{"compound": "monoclinic ordered Mo0.5W0.5Te2", "space_group": "C2/m", "system": "uniaxial strain ε = +2.4% along [010]", "method": "DFT-LDA", "remark": "doubtful", "effective mass of electrons [m_e]": 0.53}
{"compound": "orthorhombic tridymite (SiO2)", "space_group": "C2221", "system": "+1.5% uniaxial strain along [010]", "method": "GGA-PBEsol", "effective mass of electrons [m_e]": 0.56, "experimental value": "SiO2 (amorphous): electron mass 0.5 m_e (film, tunnelling effective mass, thermally grown thin oxide, Fowler-Nordheim tunnelling)"}